{"formula": "6R-CaGe2", "xc": "r²SCAN", "ε_2^inter(3 eV)": 22, "ε_2^inter(5 eV)": 7.8}
{"formula": "Zr2ZnAl", "sg": "Cmmm", "xc": "r²SCAN", "ε_2^inter(3 eV)": 16, "ε_2^inter(5 eV)": 9.2}
{"formula": "ordered Sr0.5Ca0.5Ag5", "sg": "Pmmm, orthorhombic", "xc": "r²SCAN", "ε_2^inter(0.5 eV)": 25, "ε_2^inter(0.75 eV)": 18, "ε_2^inter(1 eV)": 19, "ε_2^inter(1.25 eV)": 18, "ε_2^inter(1.5 eV)": 15, "ε_2^inter(2 eV)": 5.0}
{"formula": "Ag5ZnIn", "sg": "P4/mmm, tetragonal", "xc": "r²SCAN", "ε_2^inter(3 eV)": 5.5, "ε_2^inter(5 eV)": 3.6}
{"formula": "CaMgPdGe2", "sg": "I-4m2, tetragonal", "xc": "r²SCAN", "ε_2^inter(0.5 eV)": 17, "ε_2^inter(0.75 eV)": 30, "ε_2^inter(1 eV)": 27, "ε_2^inter(1.25 eV)": 15, "ε_2^inter(1.5 eV)": 11, "ε_2^inter(2 eV)": 15}
{"formula": "Zr2RhGa2", "sg": "P4/mbm, tetragonal", "xc": "r²SCAN", "ε_2^inter(3 eV)": 14, "ε_2^inter(5 eV)": 7.3}
{"formula": "ZrOsP", "sg": "P-62m, hexagonal", "xc": "r²SCAN", "ε_2^inter(3 eV)": 21, "ε_2^inter(5 eV)": 11}
{"formula": "CoO2", "sg": "Pnnm, orthorhombic", "xc": "r²SCAN+U", "ε_2^inter(3 eV)": 6.5, "ε_2^inter(5 eV)": 8.8}
{"formula": "Sc3RuGaAl2Ge2", "sg": "Amm2, orthorhombic", "xc": "r²SCAN", "ε_2^inter(3 eV)": 21, "ε_2^inter(5 eV)": 11}
{"formula": "MgPdAu", "sg": "P6_3/mmc, hexagonal", "xc": "r²SCAN", "ε_2^inter(0.5 eV)": 49, "ε_2^inter(0.75 eV)": 23, "ε_2^inter(1 eV)": 15, "ε_2^inter(1.25 eV)": 13, "ε_2^inter(1.5 eV)": 10, "ε_2^inter(2 eV)": 12}
{"formula": "PdAs3", "sg": "Im-3, cubic", "xc": "r²SCAN", "ε_2^inter(0.5 eV)": 49, "ε_2^inter(0.75 eV)": 30, "ε_2^inter(1 eV)": 21, "ε_2^inter(1.25 eV)": 20, "ε_2^inter(1.5 eV)": 23, "ε_2^inter(2 eV)": 23}
{"formula": "Sc4GeSe2S", "sg": "P2/m, monoclinic", "xc": "r²SCAN", "ε_2^inter(3 eV)": 6.9, "ε_2^inter(5 eV)": 7.9}
{"formula": "CaPd6Au2", "sg": "P4_2/mnm, tetragonal", "xc": "r²SCAN", "ε_2^inter(3 eV)": 11, "ε_2^inter(5 eV)": 6.1}
{"formula": "Mo6SbS8", "sg": "R-3", "xc": "r²SCAN", "ε_2^inter(0.5 eV)": 20, "ε_2^inter(0.75 eV)": 33, "ε_2^inter(1 eV)": 21, "ε_2^inter(1.25 eV)": 15, "ε_2^inter(1.5 eV)": 9.3, "ε_2^inter(2 eV)": 11}
{"formula": "Ta3Mo3B4", "sg": "Amm2", "xc": "r²SCAN", "ε_2^inter(0.5 eV)": 61, "ε_2^inter(0.75 eV)": 51, "ε_2^inter(1 eV)": 40, "ε_2^inter(1.25 eV)": 33, "ε_2^inter(1.5 eV)": 28, "ε_2^inter(2 eV)": 22}
{"formula": "Ta4NbMo3", "sg": "Pmmm, orthorhombic", "xc": "r²SCAN", "ε_2^inter(3 eV)": 19, "ε_2^inter(5 eV)": 18}